A pair made of a hafnium dopant on an aluminum site and a missing aluminum atom in alpha-Al2O3 (charge 0, spin 1, about C1 symmetry, nucleus: O with 4 Al at 1.85 to 2.08 Å, 2.29 Å from the atom with the most spin) was studied in HSE06, where its p contribution to the site's PAW-sphere spin magnetisation equals 0.121 electrons.